Computed values

formula, symmetry, system, theory, "electrical resistivity due to phonon scattering at 77 K in the Ziman approximation, using r2SCAN with any correction for spin-orbit interaction [μΩ·cm]"
Pd₂AgAu₂, Cmmm, spin-orbit: if heavy, "the Boltzmann equation for a metal (r2SCAN, scaled by Ziman's formula, with PBEsol's spin-orbit correction)", 0.80
Hf₃B₃N, R3̄m, spin-orbit: if heavy, "the Boltzmann equation for a metal (r2SCAN, scaled by Ziman's formula, with PBEsol's spin-orbit correction)", 2.63
ScHf₃N₄, Cmmm, spin-orbit: if heavy, "the Boltzmann equation for a metal (r2SCAN, scaled by Ziman's formula, with PBEsol's spin-orbit correction)", 1.69
W2Mo2P3Te2, R3m, spin-orbit: if heavy, "the Boltzmann equation for a metal (r2SCAN, scaled by Ziman's formula, with PBEsol's spin-orbit correction)", 3.90
ScHf₂TiN₄, Cmmm, spin-orbit: if heavy, "the Boltzmann equation for a metal (r2SCAN, scaled by Ziman's formula, with PBEsol's spin-orbit correction)", 1.68
AcInGa, P6₃mc, spin-orbit: if heavy, "the Boltzmann equation for a metal (r2SCAN, scaled by Ziman's formula, with PBEsol's spin-orbit correction)", 18.92
Sc₂HfB₄N, R3̄m, spin-orbit: if heavy, "the Boltzmann equation for a metal (r2SCAN, scaled by Ziman's formula, with PBEsol's spin-orbit correction)", 0.54
HfZrN₂, R3̄m, spin-orbit: if heavy, "the Boltzmann equation for a metal (r2SCAN, scaled by Ziman's formula, with PBEsol's spin-orbit correction)", 2.29
LiPtCu₆, Fm3̄m, spin-orbit: if heavy, "the Boltzmann equation for a metal (r2SCAN, scaled by Ziman's formula, with PBEsol's spin-orbit correction)", 1.00
La₄Ir₂Sn₃Ge₂, C2/m, -, "the Boltzmann equation for a metal (r2SCAN, scaled by Ziman's formula, with PBEsol's spin-orbit correction)", 49.58
Ta₅W₂Mo₂B₂, Cmmm, spin-orbit: if heavy, "the Boltzmann equation for a metal (r2SCAN, scaled by Ziman's formula, with PBEsol's spin-orbit correction)", 1.24
Li3Pt4Ge, Cmmm, spin-orbit: if heavy, "the Boltzmann equation for a metal (r2SCAN, scaled by Ziman's formula, with PBEsol's spin-orbit correction)", 1.03
Ta₂ZnGa₅, P4̄m2, spin-orbit: if heavy, "the Boltzmann equation for a metal (r2SCAN, scaled by Ziman's formula, with PBEsol's spin-orbit correction)", 2.69
La2Ga2Te, R-3m, spin-orbit: if heavy, "the Boltzmann equation for a metal (r2SCAN, scaled by Ziman's formula, with PBEsol's spin-orbit correction)", 9.79
Hf₂CN, Fd3̄m, spin-orbit: if heavy, "the Boltzmann equation for a metal (r2SCAN, scaled by Ziman's formula, with PBEsol's spin-orbit correction)", 1.15
IrSi2, Fm-3m, -, "the Boltzmann equation for a metal (r2SCAN, scaled by Ziman's formula, with PBEsol's spin-orbit correction)", 2.84